(101) face of α-cristobalite (SiO2) bearing 4.9 single silanols (≡Si–OH) per square nanometre, reaction O-B(OEt)2* + H2O → O-B(OH)(OEt)* + EtOH (co-reactant's ligand exchange; following O-H* + B(OEt)3 → O-B(OEt)2* + EtOH; the grafted B is bonded to one O of the surface), lateral cell size 1.63 nm² by HSE06-D3(BJ)//r2SCAN+rVV10 with a CCSD(T) cluster correction (remark: not checked against measurements) -> initial-state adsorption energy ΔE_ads (negative if energetically favourable) -0.71 eV, energy of the separated products relative to the separated reactants 0.33 eV, energy change on going from infinitely separated reactants to surface-bound products, before any desorb -0.54 eV, volatile by-product desorption energy 0.86 eV
m-hafnium oxide, vacancy on the hafnium sublattice complexed with substitutional tungsten on the hafnium site, charge -1, spin 1/2, about C1 symmetry, nucleus: O with 4 Hf at 2.12 to 2.25 Å, 2.74 Å from the atom with the most spin by hybrid DFT (HSE06) (remark: this charge is never the stable one) -> isotropic hyperfine interaction with the oxygen-17 nucleus -4.04 MHz, electron–nuclear dipolar coupling constant T for ¹⁷O (A∥ = A_iso + 2T) -3.24 MHz, ¹⁷O NQCC -0.59 MHz, EFG asymmetry parameter η 0.28, Voronoi spin population of the atom 0.016 electrons, s-orbital spin population in the atom's PAW sphere 0.001 electrons
layered hexagonal AlN co-doped with 8.33 cat% B and 8.33 cat% Y, held flat, zero external stress, random alloy modelled by one Al40B4Y4N48 SQS by r2SCAN+rVV10 (remark: not checked against measurements) -> ΔE vs. wurtzite (B4) 271.7 meV per formula unit
Ga on As's site near the interface of Al2O3 on cation-terminated In0.5Ga0.5As(001), 2.6 Å into the In0.5Ga0.5As from interface 1, the upper cation-terminated (001) face of In0.5Ga0.5As against Al2O3, at a site bonded to 2 Ga + 2 In by hybrid DFT (HSE06) (remark: one site in one model; one charge is only metastable; includes a wider rearrangement of the stack; this method missed its lab check) -> -1/-2 CTL relative to the In0.5Ga0.5As VBM 0.95 eV, trap level (-1/-2) below EC of In0.5Ga0.5As -0.43 eV, (-1/-2) charge transition level above the VBM of amorphous Al2O3 3.33 eV, EC − Et (-1/-2, a-Al2O3) 2.11 eV
alpha-gallium nitride, substitutional fluorine on the nitrogen site complexed with substitutional calcium on the gallium site, charge +1, atom: F with 3 Ga at 2.13 to 2.23 Å and 1 Ca at 2.22 Å, part of the defect by PBEsol ΔSCF on r2SCAN geometries (remark: such values missed their lab check, which had only other elements) -> F 1s core-level shift with respect to F_N in the +2 charge state -0.13 eV
amorphous Ga-Zn oxide (Ga:Zn = 5:1), O atom (bonded to 2 Ga and 1 Zn; 3.31 Å from the defect) at interstitial H (charge -1; as H on metal; nearest metals Ga at 1.6 Å, Zn at 1.9 Å, Ga at 3.0 Å, Ga at 3.2 Å and Ga at 3.2 Å) by DFT (r2SCAN) (remark: not checked against measurements; a learned potential made the glass; usually not the lowest form at this charge; without the cell's charged background, about 0.2 eV higher per unit of positive charge; with the core hole its sign may differ) -> initial-state contribution to the O 1s binding energy shift from the average over O atoms in the defect-free film -0.29 eV, O 1s binding energy shift in the initial-state approximation, relative to the same atom without the defect -0.15 eV
bixbyite yttrium oxide, vacancy on the yttrium sublattice complexed with substitutional nitrogen on the oxygen site, charge -3, spin 1/2, on the Y site with 6 O at a mean 2.28 Å, about C1 symmetry, nucleus: Y with 5 O at 2.12 to 2.40 Å and 1 N at 2.31 Å, 2.31 Å from the atom with the most spin by PBEsol on HSE06 geometries -> Voronoi spin population of the atom 0.009 electrons
cleavage of HCOOH* into CHOH* and O* on the (10-15) face of ruthenium predosed with 1.2 chd per square nanometre, 1.69 nm² cell, chd: 1,3-cyclohexadiene by RPBE//rev-vdW-DF2 (remark: any barrier to entering the layer is left out) -> Ea,app (from the gas-phase reactant) 0.38 eV
PbZrO3 (Pbam), Ru on Zr's site by hybrid DFT (HSE06) (remark: a further charge may be stable) -> lowest stable charge state -4 e
OH-terminated amorphous InGaZnO4 (6.9 OH nm⁻²), band of the Ga-O stretch of OH bonded to Ga (mixed with the bend of OH bonded to two Zn; the lower in wavenumber of 2 such; 2 modes per cell) at the reacting site before the step O-H* + WF6 → O-WF5* + HF, A_cell = 1.2 nm² by DFT-PBEsol (remark: such values missed their lab check in r2SCAN+rVV10; one small patch, and a learned potential made the glass) -> intensity-weighted average harmonic wavenumber 615 cm^-1
vacant O site near the boundary between non-crystalline La2O3 and non-crystalline SiO2, 2-coordinated site (all Si) in amorphous SiO2, 4.6 Å away from interface 2 by hybrid DFT (HSE06) (remark: one site in one model) -> total spin moment in charge state +1 1 μB, shortest Si-Si distance across the vacancy in charge state +1 3.65 angstrom, largest Hirshfeld atomic magnetic moment, on Si, in charge state +1 0.62 μB
reaction between H3PO4 and Sn(OH)3(OSnF2(OH)) forming SnF2(OH)(OP(O)(OH)2) and Sn(OH)4 in aqueous solution, undissociated species, c = 1 mol/L, pure H2O as implicit solvent only by PBE0-D3(BJ)/SMD//B3LYP-D4 (remark: checked against only a few measurements) -> ΔG at 25 °C -6.6 kJ mol⁻¹